Simulation summary

Calculations on KLaHf2O6 in I-42m with DFT-r2SCAN yield a cell length a of 5.702 Å and a cell length c of 8.307 Å.
Calculations on Cd2TeS in P-4m2 with DFT-PBEsol yield a theoretical density of 5.459 g/cm³, a ⟨dNN⟩ of 2.620 Å, a mean nearest-neighbour (NN) distance of tellurium for a coordination number of 4 of 2.777 Å and a mean nearest-neighbour (NN) distance of sulfur for a coordination number of 4 of 2.567 Å.
With DFT-PBEsol, we obtain for Cd2ZnHgSSe3 in Pm a cell volume per atom of 26.0 Å3/atom.
Calculations on W in Im-3m with DFT-PBE yield a near-Fermi-level density of states (DOS, window half-width ≈ 0.2 eV) of 0.446 states/eV per atom and an average vF of 8.097 10⁵ m/s.
In experiments on Ba0.5Sr0.5TiO3 (alloy, Pm-3m), the optical gap is 3.05 eV (film, spin-coated at 5500 rpm on Si(100), annealed 850 C, reflectance Tauc plot). Calculations on BaSrTi2O6 in R3m with PBE0+D3(BJ) yield a calculated bandgap of 4.38 eV.
With PET-OMat-S (machine-learned potential), we obtain for MnFe2Ni3 in P2/m a frequency of the lowest Γ-point optical mode (negative values denote imaginary frequencies) of 113.0 cm^-1.
With r²SCAN+D3(BJ), we obtain for a two-dimensional (2D) nanosheet of Sn2SSe3 in Pc (1 layer) a ⟨dNN⟩ of 2.644 Å, a z_max − z_min of the atomic positions of 3.191 Å, a cell length a of 6.544 Å and a unit-cell parameter b of 7.561 Å.
Calculations on the MgSb2(010) surface in P2_1/m (10.1 Å film) with DFT-PBE yield a specific surface energy of 0.39 J/m².
Calculations on the Ta2O5(010) surface in Cmmm (19.7 Å film) with DFT-PBE yield an ionization potential (IP) of 5.60 eV.
With MACE-MPA-0 (machine-learned potential), we obtain for a C_N center in zincblende BN (1 in 27) a substitutional energy of 2.68 eV.
With DFT (LDA), we obtain for the (110) surface of GaAlN2 in P4/mmm (14.5 Å film) an electron affinity (EA) of 4.09 eV.
With optB88-vdW, we obtain for GaIn3O6 in R3 a calculated bandgap of 1.01 eV.
With DFT-PBEsol, we obtain for a Ge_P center in Al2NP in R3m (1 in 7) (remark: doubtful) a substitutional energy of 2.02 eV.
With DFT-r2SCAN, we obtain for a two-dimensional (2D) nanosheet of orthorhombic PdS2 (4 layers) an electron affinity (EA) of 4.80 eV.
Calculations on CrSi2-type TaGe2 with DFT (LDA) yield a near-Fermi-level density of states (DOS, window half-width ≈ 0.4 eV) of 0.329 states/eV per atom.
With DFT (LDA), we obtain for the gamma′-Cu3Al(100) surface (8.3 Å film) (remark: doubtful: it includes the strain energy of another functional's geometry) a specific surface energy of 1.68 J/m².